amorphous form of InGaZnO4, O atom (neighbours Ga at 1.78 Å (which has 3 O), Ga at 1.89 Å (6 O), Zn at 1.95 Å (4 O); 3.06 Å from the defect) at an O vacancy (charge +1; the missing O was bonded to 2 Ga and 1 Zn; nearest metals Ga at 1.7 Å, Ga at 1.8 Å, Zn at 2.0 Å, In at 3.7 Å and Zn at 3.8 Å) / HSE06 on r2SCAN geometries (remark: not checked against measurements; a learned potential made the glass; this form is never the stable one in HSE06) / isotropic ¹⁷O hyperfine constant a_iso: -34.1 MHz / ¹⁷O HFC tensor principal value of least magnitude: -24.3 MHz / ¹⁷O hyperfine tensor eigenvalue of second-largest magnitude: -24.5 MHz / largest-magnitude principal value of the ¹⁷O hyperfine tensor: -53.3 MHz